Crystal & Symmetry & System & Functional & H$_2$ adsorption energy ΔE$_{ads}$ in the molecular state from r2SCAN [eV] \\
\hline
intermetallic Fe$_3$Co$_4$ & I4/mmm & (110) facet & r2SCAN meta-GGA & -0.13 \\
Ba5Nb4O15 & P-3m1 & (0001) surface & r2SCAN meta-GGA & -0.10 \\
B3 MgSe & - & (110) facet & r2SCAN meta-GGA & -0.13 \\
Gd$_4$SiS$_3$ & I4/mmm & (100) facet & r2SCAN meta-GGA & -0.20 \\
Sc4HfN5 & I4/mmm & (001) surface & r2SCAN meta-GGA & -0.08 \\
ytterbium nickel carbide Yb$_4$Ni$_2$C$_5$ & Pmm2 & (101) facet & r2SCAN meta-GGA & -0.19 \\
Ni3InN & Pm-3m & (100) surface & r2SCAN meta-GGA & -0.33 \\
lead yttrium oxide PbYO & P4/nmm & (102) facet & r2SCAN meta-GGA & -0.12 \\
zirconium beryllium silicide ZrBeSi & P6$_3$/mmc & (10$\bar{1}$2) facet & r2SCAN meta-GGA & -0.50 \\
intermetallic SmZn$_{12}$ & I4/mmm & (101) facet & r2SCAN meta-GGA & -0.23 \\
Zr4N5 & C2/m & (201) surface & r2SCAN meta-GGA & -0.15 \\
TaFe2B2 & I4/mmm & (112) surface & r2SCAN meta-GGA & -0.43 \\
ZrSi2 & Cmcm & (021) surface & r2SCAN meta-GGA & -0.09 \\
copper vanadium oxide Cu$_2$V$_6$O$_{15}$ & P$\bar{1}$ & (010) facet & r2SCAN meta-GGA & -0.20 \\
SrCuSn2 & Cmcm & (110) surface & r2SCAN meta-GGA & -0.09 \\
Sc9Sb5O5 & P4/n & (001) surface & r2SCAN meta-GGA & -0.17 \\
calcium gallium oxide Ca$_2$Ga$_2$O$_5$ & Ima2 & (010) facet & r2SCAN meta-GGA & -0.12 \\
ordered NiIn$_{0.2}$Al$_{0.8}$ & P4/mmm & (110) facet & r2SCAN meta-GGA & -0.06 \\
calcium niobium oxide CaNbO$_4$ & P$\bar{1}$ & (110) facet & r2SCAN meta-GGA & -0.10 \\
Sc2TeSe & R-3m & (10-14) surface & r2SCAN meta-GGA & -0.17 \\
CeIr3 & R-3m & (0001) surface & r2SCAN meta-GGA & -0.24 \\
SrCu$_2$GeS$_4$ & P3$_2$21 & (01$\bar{1}$2) facet & r2SCAN meta-GGA & -0.11 \\
lanthanum tin arsenide La$_2$SnAs & R$\bar{3}$m & (10$\bar{1}$4) facet & r2SCAN meta-GGA & -0.11 \\
intermetallic YIn$_2$Sn & P4/mmm & (111) facet & r2SCAN meta-GGA & -0.23 \\